Simulation summary

Y3AlN (space group Pm-3m, No. 221), Ge_Al center, 1 out of 7 by r²SCAN → energy of substitution -0.40 eV
Ti2Ta (space group P21/m), Nb substituting for Ti (site 1 of 8), 1 in 32 by GGA-PBEsol → energy of substitution -0.02 eV
InAl5As5Sb (space group Pm, No. 6), S_As center (site 2 of 5), 1 out of 20 by r2SCAN+rVV10 → energy of substitution 0.22 eV
Ca2LaFeO6 (space group R-3, No. 148), Co_Fe center, 1 out of 4 by r²SCAN (remark: not the ground state) → energy of substitution 1.95 eV